* thermally activated (plasma-free) ALD of Mo₅Si₃ on Mo₅Si₃(110) with Si termination, half-cycles in the order MoO₂Br₂, SiH₂Cl₂, doses: 10 Pa for 2 s then 100 Pa for 10 s, with 5 s purges: a mean-field microkinetic model on rev-vdW-DF2 (worse than guessing on published processes) (remark: this model missed its lab check; some by-products' volatility is assumed; saturation is unsure, as dense layers rebuild the surface; no growth of Mo5Si3, with solid SiO2 favoured; that may be false, as this functional puts deposition too far uphill) net growth per cycle of molybdenum at a deposition temperature of 100 °C 0.00 atoms/nm², net growth per cycle of silicon at a deposition temperature of 100 °C 0.00 atoms/nm², net growth per cycle of molybdenum at a deposition temperature of 200 °C 0.00 atoms/nm², net growth per cycle of silicon at a deposition temperature of 200 °C 0.00 atoms/nm², net growth per cycle of molybdenum at a deposition temperature of 300 °C 0.00 atoms/nm², net growth per cycle of silicon at a deposition temperature of 300 °C 0.00 atoms/nm²
* thermal ALD of MoSi2 on Si-terminated hexagonal MoSi2(10-11) from Mo((CH3)3CN)2(N(CH3)2)2, then SiH3Cl, doses: 10 Pa for 2 s then 100 Pa for 10 s, with 5 s purges: a mean-field microkinetic model on rev-vdW-DF2 (worse than guessing on published processes) (remark: this model missed its lab check; growth from the precursor alone may be false; the model has no sink for the precursor's carbon, so any that stays limits growth; some by-products' volatility is assumed; saturation is unsure, as dense layers rebuild the surface; no growth of MoSi2, with solid SiC favoured; that may be false, as this functional puts deposition too far uphill; a gap in growth may be false, as a full layer can jam in the model) net growth per cycle of molybdenum at a deposition temperature of 400 °C 0.00 atoms/nm², net growth per cycle of silicon at a deposition temperature of 400 °C 0.00 atoms/nm²
* thermal MoCp2Cl2/Al(CH₃)₃ ALD of Mo on Mo(110), doses: 10 Pa for 2 s then 100 Pa for 10 s, with 5 s purges: a mean-field microkinetic model on r2SCAN+rVV10//rev-vdW-DF2 (worse than guessing on published processes) (remark: this model missed its lab check; the precursor already loosens a ligand as it lands; the model has no sink for the precursor's carbon, so any that stays limits growth; no growth of Mo, with solid C favoured; that may be false, as this functional puts deposition too far uphill) net growth per cycle of molybdenum at a deposition temperature of 100 °C 0.00 atoms/nm², net growth per cycle of molybdenum at a deposition temperature of 200 °C 0.00 atoms/nm², net growth per cycle of molybdenum at a deposition temperature of 300 °C 0.00 atoms/nm², net growth per cycle of molybdenum at a deposition temperature of 400 °C 0.00 atoms/nm²
* thermal ALD of Mo2N on Mo/N-terminated β-Mo2N(001) from Mo(N(CH3)2)4, then N2H4, doses: 10 Pa for 2 s then 100 Pa for 10 s, with 5 s purges: a mean-field microkinetic model on optB88-vdW//rev-vdW-DF2 (worse than guessing on published processes) (remark: this model missed its lab check; the model lacks some of a nitride's states, so a lack of growth may be false; the model has no sink for the precursor's carbon, so any that stays limits growth; saturation is unsure, as dense layers rebuild the surface; no growth of Mo2N, with solid C favoured; that may be false, as this functional puts deposition too far uphill) net growth per cycle of molybdenum at a deposition temperature of 100 °C 0.00 atoms/nm², net growth per cycle of nitrogen at a deposition temperature of 100 °C 0.00 atoms/nm², net growth per cycle of molybdenum at a deposition temperature of 200 °C 0.095 atoms/nm², net growth per cycle of nitrogen at a deposition temperature of 200 °C 0.095 atoms/nm²